First-principles data

Compound & Space group & Case & Theory & Remark & Formation energy [eV] \\
\hline
Cd$_{5}$ZnS$_{3}$Se$_{3}$ & P3m1, trigonal & neutral Cd vacancy ($\mathrm{V_{Cd}}$) (site 1 of 5), 36-atom cell, from the pure elements & LDA & doubtful: it includes the strain energy of another functional's geometry & 3.89 \\
Rh2NiAl & P4/mmm & neutral N interstitial, 32-atom cell, from the pure elements & r2SCAN+rVV10 & - & 1.37 \\
Mg$_{5}$Pt$_{6}$Ni & Immm, orthorhombic & neutral Mg vacancy ($\mathrm{V_{Mg}}$) (site 3 of 3), 36-atom cell, from the pure elements & r²SCAN & - & 2.71 \\
K2Na3AuO4 & C2/m & neutral K interstitial, 30-atom cell, from the pure elements & PBEsol+D3(BJ) & doubtful: it includes the strain energy of another functional's geometry & 1.07 \\
Ag$_{3}$In$_{2}$GaSe$_{6}$ & C2, monoclinic & neutral Se vacancy ($\mathrm{V_{Se}}$) (site 3 of 6), 24-atom cell, from the pure elements & GGA-PBEsol & - & 2.20 \\
Pd6NiAg & P4/mmm & neutral Ag-on-Pd antisite (next to 4 Ag and 8 Pd), 32-atom cell, from the pure elements & r²SCAN & doubtful: it includes the strain energy of another functional's geometry & 0.05 \\
Y$_{6}$Sb$_{5}$Se & C2/m, monoclinic & neutral N interstitial ($\mathrm{N_{i}}$), 36-atom cell, from the pure elements & HSE & doubtful: it includes the strain energy of another functional's geometry & 0.46 \\
TiPdGe & P-6m2 & neutral Ti-on-Pd antisite, 36-atom cell, from the pure elements & revTPSS & doubtful: it includes the strain energy of another functional's geometry & 1.19 \\
Ti$_{3}$In & Fm$\bar{3}$m, cubic & neutral antisite Ti on the In sublattice ($\mathrm{Ti_{In}}$), 32-atom cell, Ti-rich & r2SCAN+D3(BJ) & doubtful: it includes the strain energy of another functional's geometry & 0.19 \\
Y2Co3ZnGe4 & P-4m2 & neutral Zn-on-Y antisite, 30-atom cell, from the pure elements & r²SCAN & - & 4.03 \\
Zr$_{5}$Sb$_{3}$S & P$\bar{3}$1m, trigonal & neutral Sb vacancy ($\mathrm{V_{Sb}}$), 54-atom cell, from the pure elements & vdW-DF-C09 & doubtful: it includes the strain energy of another functional's geometry & 3.68 \\
ordered YSc$_{2.5}$Ga$_{0.5}$N$_{4}$ & C222, orthorhombic & neutral N vacancy ($\mathrm{V_{N}}$) (next to 1 Ga, 4 Sc and 1 Y), 32-atom cell, from the pure elements & LDA & doubtful: it includes the strain energy of another functional's geometry & 3.39 \\
YIn$_{3}$N$_{4}$ & Pm$\bar{3}$m, cubic & neutral N vacancy ($\mathrm{V_{N}}$) (next to 6 In), 32-atom cell, from the pure elements & r²SCAN & - & 1.92 \\
La$_{4}$Pt$_{3}$Zn & Pmm2, orthorhombic & neutral Pt vacancy ($\mathrm{V_{Pt}}$) (site 1 of 3), 32-atom cell, from the pure elements & SOGGA & doubtful: it includes the strain energy of another functional's geometry & 2.14 \\
AuSn$_{2}$Sb & R3m, rhombohedral & neutral Sn interstitial ($\mathrm{Sn_{i}}$), 28-atom cell, from the pure elements & MS-B86bl & doubtful: it includes the strain energy of another functional's geometry & 0.33 \\
CdHgZn2Se4 & Pmm2 & neutral Cd vacancy, 32-atom cell, from the pure elements & AM05 & doubtful: it includes the strain energy of another functional's geometry & 2.99 \\
UFeSi & Pnma, orthorhombic & neutral Fe vacancy ($\mathrm{V_{Fe}}$), 24-atom cell, from the pure elements & GGA-PBEsol & - & 1.41 \\
TaNb$_{3}$V$_{2}$C$_{3}$ & P3m1, trigonal & neutral antisite Nb on the Ta sublattice ($\mathrm{Nb_{Ta}}$), 36-atom cell, from the pure elements & GAM & doubtful: it includes the strain energy of another functional's geometry & 0.17 \\
VW$_{5}$Mo$_{6}$ & Immm, orthorhombic & neutral antisite vanadium on the Mo sublattice (next to 1 V and 7 W), 24-atom cell, from the pure elements & MS0 & doubtful: it includes the strain energy of another functional's geometry & -0.31 \\
La2PtZn3Ga4 & P-4m2 & neutral Zn vacancy (5-fold site), 40-atom cell, from the pure elements & PET-OMat-S (machine-learned potential) & - & 1.00 \\
BaPtAl$_{2}$ & R3m, rhombohedral & neutral Al vacancy ($\mathrm{V_{Al}}$) (site 2 of 2), 32-atom cell, from the pure elements & r2SCAN+SOC & doubtful: it includes the strain energy of another functional's geometry & 1.18 \\
Zn3Al2O6 & R3m & neutral Zn vacancy (site 1 of 3), 44-atom cell, from the pure elements & GGA-PBEsol & - & 5.64 \\
YNi$_{3}$Si$_{2}$ & P6$_{3}$/mmc, hexagonal & neutral Y vacancy ($\mathrm{V_{Y}}$), 36-atom cell, from the pure elements & GGA-PBEsol & - & 4.82 \\
AlSeAt & C2/m, monoclinic & neutral antisite Al on the Se sublattice ($\mathrm{Al_{Se}}$), 36-atom cell, from the pure elements & rVV10 & - & 3.64 \\
ordered In$_{0.125}$Ga$_{0.875}$P$_{0.25}$As$_{0.75}$ & P1, triclinic & neutral Ga vacancy ($\mathrm{V_{Ga}}$) (site 5 of 7), 32-atom cell, from the pure elements & HSE & doubtful: it includes the strain energy of another functional's geometry & 4.73 \\
Ti$_{3}$Ta$_{2}$NbRu$_{6}$ & I4/mmm, tetragonal & neutral Ti vacancy ($\mathrm{V_{Ti}}$) (site 1 of 2), 24-atom cell, from the pure elements & GGA-PBEsol & - & 1.98 \\
Cr$_{2}$Rh$_{3}$ & I4/mmm, tetragonal & neutral O interstitial ($\mathrm{O_{i}}$), 25-atom cell, Cr-rich & MS-PBEl & doubtful: it includes the strain energy of another functional's geometry & -0.85 \\
ordered Hf$_{0.75}$Zr$_{0.25}$Se$_{1.75}$Te$_{0.25}$ & P3m1, trigonal & neutral Se vacancy ($\mathrm{V_{Se}}$) (site 5 of 7), 36-atom cell, from the pure elements & MACE-MPA-0 (machine-learned potential) & doubtful: it includes the strain energy of another functional's geometry & 2.81 \\
ordered Hf$_{0.5}$Zr$_{0.5}$CuSn$_{2}$ & P4mm, tetragonal & neutral Zr vacancy ($\mathrm{V_{Zr}}$), 32-atom cell, from the pure elements & HSE & doubtful: it includes the strain energy of another functional's geometry & 2.78 \\
ordered In$_{0.25}$Al$_{0.75}$P$_{0.75}$As$_{0.25}$ & R3m, rhombohedral & neutral P vacancy ($\mathrm{V_{P}}$) (next to 1 Al and 3 In), 32-atom cell, from the pure elements & r²SCAN & doubtful & 2.82 \\
La3InO3 & C2/m & neutral O vacancy (site 2 of 3), 28-atom cell, from the pure elements & LDA & doubtful: it includes the strain energy of another functional's geometry & 6.30 \\
TaRu$_{3}$B & Pm$\bar{3}$m, cubic & neutral antisite Ta on the Ru sublattice ($\mathrm{Ta_{Ru}}$), 35-atom cell, from the pure elements & r2SCAN+rVV10 & - & 1.61 \\